Simulation summary

LDA run on GaZnInO4 in R3m, substitutional P impurity at the O site (P_O) (next to 1 Ga and 3 In), on 1 of 16 sublattice sites (remark: doubtful) finished: net spin magnetic moment per cell = 0.345 μB, largest on-site spin moment = 0.173 μB
revTPSS run on LiAlO2 (lithium aluminium oxide) in P41212, (001) facet, 7.8 Å thick film (remark: doubtful: it includes the strain energy of another functional's geometry) finished: surface energy γ = 1.7 J/m²
PBE run on BaTaAu4Al4 in P4mm, neutral Au-on-Al antisite (Au_Al) (site 2 of 3), calculated in a cell of 30 atoms finished: average outward displacement of the defect's nearest neighbors = 0.100 Å, maximum host-atom displacement Δr_max = 0.472 Å
MACE-MPA-0 (machine-learned potential) run on YSc2In2N5 in Imm2 finished: bulk modulus K = 162 GPa
PBEsol run on Fe2CoNi in Pmmm, (110) facet, 4.0 Å thick film finished: N(E) within ~0.2 eV of EF = 1.019 states/eV per atom, spin polarization P close to the Fermi level = -60.28 %, largest on-site spin moment = 2.765 μB
SevenNet-l3i5 (machine-learned potential) run on PdPtTe4 in C2/m finished: cell volume per atom = 26 Å³/atom
PBEsol run on PtNiCuAl2 in P3m1, (11-20) facet, 6.1 Å thick film finished: N(E) within ~0.2 eV of EF = 0.455 states/eV per atom
SevenNet-l3i5 (machine-learned potential) run on In6AlGaN8 in Cm finished: bulk modulus K = 139 GPa
PBE run on B2 CoFe in Pm-3m, (110) facet, 6.0 Å thick film finished: N(E) within ~0.2 eV of EF = 0.754 states/eV per atom, spin polarization P close to the Fermi level = -60.09 %, largest on-site spin moment = 2.894 μB
r2SCAN run on PtSeTe in P-3m1, (10-10) facet, 13.6 Å thick film finished: electron work function = 5.2 eV
HSE06@PBE run on rutile SnO2 in P42/mnm, (001) surface, 6.4 Å film finished: EA = 5.9 eV; vs measured: SnO2 (P42/mnm): electron affinity 4.8 eV
HSE06 run on GeSSe, sheet (remark: doubtful) finished: EA = 5.8 eV
PBEsol run on Li2TaSbO6 in R3, neutral Sb monovacancy (V_Sb), pure-element reservoirs, 40-atom supercell (remark: doubtful) finished: energy of formation = 13.3 eV
MACE-MPA-0 (machine-learned potential) run on C15 HfZn2, substitutional Sc impurity at the Hf site (Sc_Hf), on 1 of 8 sublattice sites finished: energy of substitution = -0.3 eV
PBEsol run on CeAl3, (111) film, about 10 Å thick, with Y for the outermost Ce finished: electron work function = 3.9 eV
PBEsol run on BaNi2As2 in C2/m, (001) facet, 11.7 Å thick film finished: N(E) within ~0.2 eV of EF = 0.690 states/eV per atom
PET-OMAD-S (machine-learned potential) run on AuCuAl4 in I422 finished: cell volume per atom = 16 Å³/atom
r2SCAN run on alpha-cristobalite-like carbon dioxide, (100) facet, 6.0 Å thick film finished: ionisation energy = 8.7 eV
PBE run on TaNbO5 in Pmm2 finished: calculated widest band gap in the vicinity of the Fermi level = 1.509 eV, calculated highest occupied to lowest unoccupied eigenvalue gap = 1.509 eV
PBE run on nitratine (nitrate of soda), substitutional Ge impurity at the N site (Ge_N), on 1 of 6 sublattice sites (remark: doubtful: it includes the strain energy of another functional's geometry) finished: energy of substitution = 0.3 eV
r2SCAN run on In6PAs5 in Pm, substitutional Sb impurity at the As site (Sb_As) (site 4 of 5), on 1 of 10 sublattice sites finished: lattice constant a = 7.489 Å, lattice parameter b = 4.323 Å, lattice parameter c = 10.58 Å, average bond length at the dopant site (4 nearest neighbors) = 2.768 Å, change in average atomic volume = 1.865 %
PBE+D3 run on ordered CdSe0.75S0.25 in P-43m finished: cell volume per atom = 27 Å³/atom
PBEsol run on ordered PdGe0.5Si0.5 in Pmc21 finished: lattice constant a = 3.515 Å, lattice parameter b = 6.157 Å, lattice parameter c = 5.622 Å, volumetric mass density = 8.560 g/cm^3, average nearest-neighbour interatomic distance = 2.453 Å, minimum interatomic distance = 2.420 Å
WC+U run on Na2NiCl4 in Pbam finished: magnetic moment per atom = 0.3 Bohr magnetons per atom